Within GGA-PBEsol, a thin film exposing the (110) face of Cd₂ZnSe₃ (about 8 Å thick ({21-30} on the underlying hexagonal axes), with S for the outermost Se) is found to have an ionization energy of 5.9 eV.

Within vdW-DF2, a nanosheet of monoclinic PtS₂Cl₂ in C2/m (3 layers) is found to have a calculated smallest direct gap of 0.756 eV.

Y3AsS2 in P-3m1 was studied in PET-OMAD-S (machine-learned potential), where its elastic constant C44 equals 72.41 GPa, its Poisson's ratio (Hill average) equals 0.283, its longitudinal speed of sound in a polycrystal equals 5.347 km/s, its transverse speed of sound in a polycrystal equals 2.940 km/s and its elastic Debye temperature equals 351.4 K.

Within r2SCAN+D3(BJ), the neutral Se vacancy (site 1 of 3) in monoclinic ordered MoSSe₀.₇₅Te₀.₂₅ in Cm (24-atom cell, from the pure elements) is found to have a defect formation energy of 3.1 eV.

K4Pt2Te3Se in Cm was studied in GGA-PBEsol, where its energy of formation equals -0.8 eV/atom.

Within PET-OMat-S (machine-learned potential), the (1 1 0) surface plane of tetragonal Co₄Pt in I4/m (8.0 Å film) is found to have a surface energy of 2.5 J/m2.

Within N12, the (1 0 0) surface plane of tetragonal Sc₄RuCo in I422 (9.4 Å film) is found to have a density of states within about 0.2 eV of the Fermi level of 0.940 states/eV per atom.

A vanadium substitutional on Mo (site 2 of 4) in tetragonal TiMo₇ in P4/mmm (1 in 28) was studied in HSE, where its density of states within about 0.4 eV of the Fermi level equals 0.432 states/eV per atom.

Within GGA-PBEsol, the (010) surface of alpha-PbO2 in Pbcn (5.9 Å film) is found to have a surface energy of 1.0 J/m2.

Within GGA-PBEsol, HfInSe2 in R3m is found to have a lowest optical phonon at the zone centre (negative if imaginary) of 14.54 cm⁻¹.

The neutral Mo vacancy (site 5 of 6) in orthorhombic NbMo₁₁Al₄ in Amm2 (32-atom cell) was studied in AM05, where its density of states within about 0.4 eV of the Fermi level equals 0.589 states/eV per atom.

The (100) surface of V10Mo in C2/m (5.3 Å film) was studied in HSE, where its work function equals 3.5 eV.

Within PET-OMat-S (machine-learned potential), the neutral S vacancy (site 4 of 4) in a sheet of Hf₃PtS₈ (36-atom cell, from the pure elements) is found to have a defect formation energy of 1.6 eV.

hexagonal Co₅Cu in P6̄m2 was studied in GGA-PBEsol, where its transverse speed of sound in a polycrystal equals 3.252 km/s and its elastic Debye temperature equals 494.0 K.

Within GGA-PBEsol, orthorhombic ordered Cs₀.₅Rb₁.₅CdSnTe₄ in P222 is found to have a volume of 36 Å³/atom.

Within SCAN+rVV10, monoclinic HgGeSe in P2₁/m is found to have a calculated band gap of 0.0 eV.